First-principles data

Formula & Symmetry & Method & Calculated band gap E$_{g}$ [eV] & observed \\
\hline
hexagonal SrAgP & P6$_{3}$/mmc & DD-RSH-CAM with spin-orbit coupling & 0.84 & - \\
RbAlO2 & Fd-3m & G0W0 with spin-orbit coupling & 6.57 & - \\
LiTaTeO6 & P-31c & DD-RSH-CAM with spin-orbit coupling & 5.19 & - \\
tetragonal SrSnO$_{3}$ & I4/mcm & r2SCANh & 3.50 & SrSnO3 (Pnma): band gap 4.0 eV (approximate value) \\
SrIn2Se4 & Fddd & r2SCANh & 2.72 & - \\
chalcopyrite BeGeAs$_{2}$ & - & HSEsol & 1.22 & - \\
rhombohedral Sb$_{2}$Se$_{3}$ & R$\bar{3}$m & HSE & 0.33 & Sb2Se3 (Pnma): band gap 1.2 eV (300 K) \\
NaInSi$_{2}$O$_{6}$ clinopyroxene & - & DD-r2SCANH with spin-orbit coupling & 7.78 & - \\
monoclinic OsAsP & P2/m & G0W0 with spin-orbit coupling & 1.02 & - \\
rhombohedral InGeSe$_{3}$ & R$\bar{3}$ & HSE & 1.41 & - \\
hexagonal Ca$_{3}$SbN & P6$_{3}$/mmc & HSE & 1.67 & - \\
cubic AlCr$_{4}$S$_{8}$ & F$\bar{4}$3m & HSE & 0.00 & - \\